DFT results

gaseous AsH(NEt2)2⁻ (doublet, anion of: bis(diethylamino)arsine) was studied in ωB97X-D3(BJ) (remark: the ion is at best metastable), where its central atom–ligand distance d(As–H) equals 1.530 Å, its central atom–ligand distance d(As–N) equals 2.064 Å, its angle subtended at As by H and N equals 84 degrees and its N-As-N bond angle equals 154 degrees.